Calculated properties

Calculations on an ordered alloy with C on 1 of 8 Al sites in AlN (space group No. 186) (Al7CN8 on the wurtzite lattice, uncharged Cm cell, pure shear on (10-10) toward [-12-10], all other stresses held at zero) with HSE06 on r2SCAN geometries (remark: the cell distorts with no load, and only one orientation of that was followed; on a coarse k-mesh that may miss the band edges) yield an E_LUMO − E_HOMO at the r²SCAN σ_max (0 in case of carrier doping by the impurity) of 2.21 eV.
With HSE06 on r2SCAN geometries, we obtain for ZrO2 (space group No. 29) (polar o-phase (b < c < a setting), (001)[010] shear, remaining stresses relaxed) (remark: on a coarse k-mesh that may miss the band edges) a band-gap energy at the highest point of the r2SCAN stress–strain curve of 5.27 eV.